First-principles data

[SOGGA] Y6In2NO (#225), V_O^×, 40-site supercell, all Δμ = 0 relative to the elemental phases (remark: doubtful: it includes the strain energy of another functional's geometry): E_f = 6.64 eV
[DFT-LDA] ordered TiSnS2.5Se1.5 (#8), Sn_Se^× (next to 2 Sn and 1 Ti), 24-site supercell, all Δμ = 0 relative to the elemental phases (remark: doubtful: it includes the strain energy of another functional's geometry): E_f = -0.71 eV
[SG4] Ca3Ag2Zn (#65), H_i^×, 24-site supercell, all Δμ = 0 relative to the elemental phases (remark: doubtful: it includes the strain energy of another functional's geometry): E_f = -0.34 eV
[r²SCAN+D3(BJ)-ATM+SOC] ordered In0.25Ga0.75Te0.25Se0.75 (#1), V_Ga^× (site 1 of 6), 32-site supercell, all Δμ = 0 relative to the elemental phases (remark: doubtful: it includes the strain energy of another functional's geometry): E_f = 2.04 eV
[PET-OMat-S (machine-learned potential)] ScZrRuAg (#99), Sc_Zr^×, 32-site supercell, all Δμ = 0 relative to the elemental phases: E_f = -0.39 eV
[HSE06 hybrid DFT] Li2TeI6, Li_Te^× in a sheet, 63-site supercell, all Δμ = 0 relative to the elemental phases (remark: doubtful: it includes the strain energy of another functional's geometry): E_f = 1.14 eV
[optB88-vdW] Mg2ZrO4 (#12), V_O^× (next to 2 Mg and 2 Zr), 42-site supercell, all Δμ = 0 relative to the elemental phases (remark: doubtful: it includes the strain energy of another functional's geometry): E_f = 6.84 eV
[DFT (PBEsol)] TaRu2RhAl2 (#99), Rh_Al^× (next to 5 Al, 4 Rh, 4 Ru and 1 Ta), 48-site supercell, all Δμ = 0 relative to the elemental phases (remark: doubtful): E_f = 2.22 eV